Calculated properties

Q: What does r2SCAN meta-GGA give for calcium oxide (CaO) [#225] (fully relaxed (111)[11-2] shear deformation)?
A: The shear modulus (at small strain) is 83 GPa.